{"formula": "trigonal CdZnSSe", "sg": "P3m1, no. 156", "case": "neutral vacancy on the cadmium sublattice (V_Cd) (site 1 of 3), 36-atom supercell", "xc": "PBE", "mean outward shift of the defect site's first shell of neighbours [Å]": -0.276, "largest shift of a host atom [Å]": 0.336}
{"formula": "chalcopyrite NaPN₂(110) slab", "sg": "I-42d, no. 122", "case": "7.0 Å thick film", "xc": "LDA", "remark": "doubtful: it includes the strain energy of another functional's geometry", "surface energy [J/m2]": 1.75}
{"formula": "tetragonal Rb₃TaO₈", "sg": "I-42m, no. 121", "case": "nitrogen at the oxygen position (N_O) (site 1 of 2), 1 of 16 replaced", "xc": "revTPSS", "net spin moment of the cell [μB]": 1, "largest spin moment on one atom [μB]": 0.464}
{"formula": "Al3PAs2", "sg": "Cc", "case": "(010) surface, 6.0 Å film", "xc": "PBEsol", "electron affinity [eV]": 5.19}
{"formula": "seifertite (silica)", "sg": "Pbcn, no. 60", "xc": "r²SCAN", "hole mass (harmonic mean over directions) [m_e]": 1.028}
{"formula": "laurite (ruthenium disulfide)", "case": "(001) surface plane, 5.6 Å thick film", "xc": "r²SCAN", "mean distance to the nearest neighbour [Å]": 2.205, "distance between the film's outermost nuclei [Å]": 4.014, "shortest distance between two atoms [Å]": 2.182}
{"formula": "monoclinic HfZrS₂Te₂", "sg": "Pm, no. 6", "case": "free-standing 2D crystal, 1 layer thick", "xc": "LDA", "remark": "doubtful: it includes the strain energy of another functional's geometry", "formation energy [eV/atom]": -1.22}
{"formula": "trigonal TiSn₂SiO₈", "sg": "P3m1, no. 156", "xc": "rigid-ion Morse (force field)", "remark": "doubtful: the cell and its end members may not have kept one structure", "energy of mixing from TiSi3O8 and TiSn3O8 in the P3m1 structure [meV/atom]": 6.251}
{"formula": "3R-WS2", "sg": "R3m", "case": "sheet, 2 layers", "xc": "LDA (VWN)", "hole mass (harmonic mean over directions) [m_e]": 0.894}
{"formula": "monoclinic K₈Sn₃SiO₁₂", "sg": "Pm, no. 6", "xc": "LDA", "hole mass (harmonic mean over directions) [m_e]": 3.415}
{"formula": "costibite cobalt antimony sulfide", "case": "niobium at the antimony position (Nb_Sb), 1 of 8 replaced", "xc": "r2SCAN+rVV10", "density of states within about 0.4 eV of the Fermi level [states/eV per atom]": 0.115}
{"formula": "NaCl-type lithium fluoride(001) slab", "case": "9.8 Å thick film", "experimental value": "bulk LiF (NaCl structure, Fm-3m): band gap = 13.6 eV", "xc": "MS2", "calculated smallest direct gap [eV]": 7.386}
{"formula": "monoclinic Ge₂Sn₃SiN₈", "sg": "C2, no. 5", "xc": "PBEsol", "mean electron effective mass [m_e]": 0.16}
{"formula": "Zr2GeSi3O12", "sg": "P2", "xc": "PBEsol", "static dielectric constant": 6.3}
{"formula": "orthorhombic HfVO₄", "sg": "Cmmm, no. 65", "xc": "PBE", "density of states within about 0.2 eV of the Fermi level [states/eV per atom]": 0.439, "spin polarisation near the Fermi level [%]": 100, "largest spin moment on one atom [μB]": 1.141}
{"formula": "MoSSe", "sg": "P-6m2", "case": "neutral Se-on-S antisite, 24-atom cell, from the pure elements", "xc": "PBE+D3(BJ)", "formation energy [eV]": 0.45}